vdW-DF3-opt2 gives a (0 0 1)-oriented surface of Cu2LiKBr4 (space group #23) (8.3 Å thick film) an ionization potential of 5.7 eV.
PBEsol+DMFT predicts that a (1 1 0)-oriented surface of CoMo4Nb5 (space group #123) (4.5 Å thick film) has a largest lasting moment of a d shell in the paramagnet of 0.290 μB, a largest instantaneous moment of a d shell of 1.806 μB and a mass enhancement of the quasiparticles of 1.198.
DFT-PBEsol gives Y3Si2 (space group #127) a density of states within about 0.4 eV of the Fermi level of 0.832 states/eV per atom.
N12 gives the (110) surface of Y2ZnAl (space group P4/mmm) (10.0 Å film) a work function of 3.3 eV.
DFT (r2SCAN) gives aluminum incorporated on the silicon sublattice (Al_Si) in HgAg2SiS3Se (space group #8) (1 out of 4) a lattice constant a of 8.095 Å, a lattice constant b of 7.867 Å, a lattice constant c of 7.092 Å, a mean distance from the doped site to its 4 nearest neighbours of 2.286 Å and a change in volume per atom of 0.479 %.
When undoped CdCu2SiS4 (wurtz-stannite, Pmn21) is measured, the band gap is 2.45 eV (300 K, indirect). MS-PBEl predicts that tantalum incorporated on the cadmium sublattice (Ta_Cd) in CdCu2SiS4 (space group #31) (1 out of 4) has a calculated widest gap near the Fermi level of 1.002 eV and a calculated gap between filled and empty levels of 0.183 eV.
DFT (r2SCAN) gives Hf substituting for Pt in L12 TiPt3 (space group Pm-3m) (1 in 24) (remark: doubtful) a density of states within about 0.4 eV of the Fermi level of 0.615 states/eV per atom.
DFT (r2SCAN) predicts that chromium incorporated on the calcium sublattice (Cr_Ca) in Cu2CaO3 (space group #59) (1 out of 8) has a lattice constant a of 4.114 Å, a lattice constant b of 9.815 Å, a lattice constant c of 3.509 Å, a mean distance from the doped site to its 6 nearest neighbours of 2.027 Å and a change in volume per atom of -2.886 %.
DFT-PBEsol gives Cu2ScYO2TeSe (space group #44) a calculated band gap of 0.8 eV.
DFT (r2SCAN) gives Cd3Zn3Hg6Se4Te8 (space group #5) a formation energy of -0.4 eV per atom.
r2SCAN+rVV10 gives a (0 0 1)-oriented surface of AgBO2 (space group #15) (9.5 Å thick film) an electron affinity of 4.3 eV.
hybrid DFT (HSE06) predicts that the neutral cobalt vacancy (V_Co) (site 3 of 13) in PdCo13 (space group #8) (supercell of 42 atoms) (remark: doubtful: the run may have ended in a false, metastable or unconverged electronic or spin state) has a density of states within about 0.4 eV of the Fermi level of 0.285 states/eV per atom, a spin polarisation near the Fermi level of -35.83 %, a net spin moment of the cell of 73.84 μB and a largest spin moment on one atom of 2.158 μB.
PBEsol0 predicts that neutral argon at an interstitial site (Ar_i) in VSc2MgO6 (space group #1) (supercell of 30 atoms) has a calculated widest gap near the Fermi level of 3.479 eV, a calculated gap between filled and empty levels of 3.479 eV, a net spin moment of the cell of 3 μB and a largest spin moment on one atom of 0.821 μB.
r2SCAN+rVV10 gives Cu2LuO4 (space group #88) a density of states within about 0.4 eV of the Fermi level of 0.242 states/eV per atom, a spin polarisation near the Fermi level of 90.60 % and a largest spin moment on one atom of 0.343 μB.
DFT (r2SCAN) predicts that Sc substituting for Hf (site 2 of 3) in Hf3TaAl2C2 (space group P3m1) (1 in 12) has a substitution energy of 0.5 eV.
hybrid DFT (HSE06) gives Ni3Ru2Cu2Mo (space group #25) a density of states within about 0.4 eV of the Fermi level of 0.682 states/eV per atom and a highest zone-centre vibration of the computed cell of 282.7 cm⁻¹.
When bulk Ga0.5In0.5As (alloy, F-43m) is measured, the band gap is 0.75 eV. hybrid DFT (HSE06) gives a (1 1 0)-oriented surface of InGaAs2 (space group #26) (10.7 Å thick film) a calculated smallest direct gap of 1.404 eV.
DFT-PBEsol gives Ni2BaGe (space group #166) a density of states within about 0.4 eV of the Fermi level of 0.691 states/eV per atom.
MACE-MPA-0 (machine-learned potential) predicts that neutral antisite iron on the palladium sublattice (Fe_Pd) (next to 4 Fe, 3 Ni, 3 Pd and 2 Pt) in Ni5Pd3PtFe3 (space group #6) (24-atom simulation cell, with respect to the elemental phases) has a formation energy of 0.1 eV.
hybrid DFT (HSE06) gives a (1 0 0)-oriented surface of CuThPO (space group #129) (3.9 Å thick film) an electron affinity of 3.6 eV.
r2SCAN+D3(BJ) gives tin incorporated on the aluminum sublattice (Sn_Al) in AlIn5As6 (space group #5) (1 out of 4) (remark: doubtful: it includes the strain energy of another functional's geometry) a substitution energy of 1.5 eV.
mTASK gives Sn3Ca9O2 (space group #164) a calculated widest gap near the Fermi level of 0.998 eV and a calculated gap between filled and empty levels of 0.998 eV.
DFT-PBEsol predicts that a (11-20)-oriented surface of Ni3Ru5 (space group #187) (5.3 Å thick film) has a surface energy of 3.3 J/m².
SevenNet-l3i5 (machine-learned potential) gives Bi3Ga2AlCd3Te3 (space group #8) a bulk modulus of 35 GPa.